AlGaBeSe4 (space group I-4) was studied in HISS, where its calculated widest band gap in the vicinity of the Fermi level equals 3.247 eV and its calculated electronic gap between occupied and empty levels equals 3.247 eV. P-site Si (site 2 of 2) in lithium titanium pyrophosphate (LiTiP2O7) (space group P21) (1 of 8 replaced) was studied in r2SCAN, where its calculated widest band gap in the vicinity of the Fermi level equals 3.219 eV and its calculated electronic gap between occupied and empty levels equals 0.000 eV.